Simulation summary

Ziman's formula (on r2SCAN's electron-phonon coupling, with PBEsol's spin-orbit correction) run on Cu3GaTe4 (I-42m, tetragonal), spin-orbit: if heavy finished: r2SCAN phonon-limited temperature coefficient of resistivity α at 300 K with any correction for spin-orbit coupling = 0.349 % per K
Ziman's formula (on r2SCAN's electron-phonon coupling, with PBEsol's spin-orbit correction) run on 211 MAX phase Ta2AlC, spin-orbit: if heavy finished: r2SCAN phonon-limited temperature coefficient of resistivity α at 300 K with any correction for spin-orbit coupling = 0.410 % per K
Ziman's formula (on r2SCAN's electron-phonon coupling, with PBEsol's spin-orbit correction) run on Ta2CP (P63/mmc, hexagonal), spin-orbit: if heavy finished: r2SCAN phonon-limited temperature coefficient of resistivity α at 300 K with any correction for spin-orbit coupling = 0.403 % per K
Ziman's formula (on r2SCAN's electron-phonon coupling, with PBEsol's spin-orbit correction) run on CrSi2-type TaGe2 finished: r2SCAN phonon-limited temperature coefficient of resistivity α at 300 K with any correction for spin-orbit coupling = 0.361 % per K
Ziman's formula (on r2SCAN's electron-phonon coupling, with PBEsol's spin-orbit correction) run on YTh2H6 (P-3m1), spin-orbit: if heavy finished: r2SCAN phonon-limited temperature coefficient of resistivity α at 300 K with any correction for spin-orbit coupling = 0.418 % per K
Ziman's formula (on r2SCAN's electron-phonon coupling, with PBEsol's spin-orbit correction) run on PdPtBe2 (P4/mmm, tetragonal), spin-orbit: if heavy finished: r2SCAN phonon-limited temperature coefficient of resistivity α at 300 K with any correction for spin-orbit coupling = 0.396 % per K
Ziman's formula (on r2SCAN's electron-phonon coupling, with PBEsol's spin-orbit correction) run on TaVN (P4/nmm, tetragonal), spin-orbit: if heavy finished: r2SCAN phonon-limited temperature coefficient of resistivity α at 300 K with any correction for spin-orbit coupling = 0.419 % per K
Ziman's formula (on r2SCAN's electron-phonon coupling, with PBEsol's spin-orbit correction) run on LaYIn2Bi4 (Pm, monoclinic), spin-orbit: if heavy finished: r2SCAN phonon-limited temperature coefficient of resistivity α at 300 K with any correction for spin-orbit coupling = 0.342 % per K
Ziman's formula (on r2SCAN's electron-phonon coupling, with PBEsol's spin-orbit correction) run on Lu3B3N (P-3m1, trigonal), spin-orbit: if heavy finished: r2SCAN phonon-limited temperature coefficient of resistivity α at 300 K with any correction for spin-orbit coupling = 0.474 % per K
Ziman's formula (on r2SCAN's electron-phonon coupling, with PBEsol's spin-orbit correction) run on CsZn2Sb2 (I4/mmm, tetragonal), spin-orbit: if heavy finished: r2SCAN phonon-limited temperature coefficient of resistivity α at 300 K with any correction for spin-orbit coupling = 0.341 % per K
Ziman's formula (on r2SCAN's electron-phonon coupling, with PBEsol's spin-orbit correction) run on ScHfPd6 (Fm-3m, cubic), spin-orbit: if heavy finished: r2SCAN phonon-limited temperature coefficient of resistivity α at 300 K with any correction for spin-orbit coupling = 0.361 % per K
Ziman's formula (on r2SCAN's electron-phonon coupling, with PBEsol's spin-orbit correction) run on HfZrSi (Fmmm, orthorhombic), spin-orbit: if heavy finished: r2SCAN phonon-limited temperature coefficient of resistivity α at 300 K with any correction for spin-orbit coupling = 0.374 % per K
Ziman's formula (on r2SCAN's electron-phonon coupling, with PBEsol's spin-orbit correction) run on Rh2Sb (Fm-3m, cubic), spin-orbit: if heavy finished: r2SCAN phonon-limited temperature coefficient of resistivity α at 300 K with any correction for spin-orbit coupling = 0.354 % per K
Ziman's formula (on r2SCAN's electron-phonon coupling, with PBEsol's spin-orbit correction) run on Pt5AlTe2 (I4/mmm, tetragonal), spin-orbit: if heavy finished: r2SCAN phonon-limited temperature coefficient of resistivity α at 300 K with any correction for spin-orbit coupling = 0.348 % per K
Ziman's formula (on r2SCAN's electron-phonon coupling, with PBEsol's spin-orbit correction) run on HfTaB2 (Amm2, orthorhombic), spin-orbit: if heavy finished: r2SCAN phonon-limited temperature coefficient of resistivity α at 300 K with any correction for spin-orbit coupling = 0.448 % per K
Ziman's formula (on r2SCAN's electron-phonon coupling, with PBEsol's spin-orbit correction) run on Ir3In3Ge4 (Im-3m, cubic), spin-orbit: if heavy finished: r2SCAN phonon-limited temperature coefficient of resistivity α at 300 K with any correction for spin-orbit coupling = 0.355 % per K
Ziman's formula (on r2SCAN's electron-phonon coupling, with PBEsol's spin-orbit correction) run on Hf5CuSn3 (P63/mcm, hexagonal), spin-orbit: if heavy finished: r2SCAN phonon-limited temperature coefficient of resistivity α at 300 K with any correction for spin-orbit coupling = 0.341 % per K
Ziman's formula (on r2SCAN's electron-phonon coupling, with PBEsol's spin-orbit correction) run on antiperovskite Ca3TlN, spin-orbit: if heavy finished: r2SCAN phonon-limited temperature coefficient of resistivity α at 300 K with any correction for spin-orbit coupling = 0.359 % per K
Ziman's formula (on r2SCAN's electron-phonon coupling, with PBEsol's spin-orbit correction) run on CsAuZn2 (R3m), spin-orbit: if heavy finished: r2SCAN phonon-limited temperature coefficient of resistivity α at 300 K with any correction for spin-orbit coupling = 0.342 % per K
Ziman's formula (on r2SCAN's electron-phonon coupling, with PBEsol's spin-orbit correction) run on ScHfSiAs (R3m, rhombohedral), spin-orbit: if heavy finished: r2SCAN phonon-limited temperature coefficient of resistivity α at 300 K with any correction for spin-orbit coupling = 0.389 % per K
Ziman's formula (on r2SCAN's electron-phonon coupling, with PBEsol's spin-orbit correction) run on Ta3Re (Immm, orthorhombic), spin-orbit: if heavy finished: r2SCAN phonon-limited temperature coefficient of resistivity α at 300 K with any correction for spin-orbit coupling = 0.360 % per K
Ziman's formula (on r2SCAN's electron-phonon coupling, with PBEsol's spin-orbit correction) run on Ni3PtZn4 (P4/mmm, tetragonal), spin-orbit: if heavy finished: r2SCAN phonon-limited temperature coefficient of resistivity α at 300 K with any correction for spin-orbit coupling = 0.358 % per K
Ziman's formula (on r2SCAN's electron-phonon coupling, with PBEsol's spin-orbit correction) run on Hf2BAs (P63/mmc), spin-orbit: if heavy finished: r2SCAN phonon-limited temperature coefficient of resistivity α at 300 K with any correction for spin-orbit coupling = 0.413 % per K
Ziman's formula (on r2SCAN's electron-phonon coupling, with PBEsol's spin-orbit correction) run on TaMo3 (Imma), spin-orbit: if heavy finished: r2SCAN phonon-limited temperature coefficient of resistivity α at 300 K with any correction for spin-orbit coupling = 0.380 % per K